Computed values

Pt [Fm-3m], neutral nitrogen interstitial, 27-atom cell | RPBE | mean density of states in a window of roughly ±0.4 eV centred on EF 1.258 states/eV per atom
NbWMo2S8 [P3m1], Sb substituting for Mo (site 2 of 2), 1 in 6 | LDA | mean density of states in a window of roughly ±0.4 eV centred on EF 0.271 states/eV per atom
intermetallic ReFe3 [P63/mmc], cadmium substitutional on rhenium, 16.7% Cd | rVV10 | mean density of states in a window of roughly ±0.4 eV centred on EF 1.214 states/eV per atom | spin polarisation near the Fermi level -13.40 % | net spin magnetization integrated over the cell 8.794 μ_B | largest local magnetic moment (spin contribution) 1.009 μ_B
CNTi2 [R-3m], neutral titanium vacancy, 28-atom cell | GGA-PBEsol | mean density of states in a window of roughly ±0.4 eV centred on EF 0.218 states/eV per atom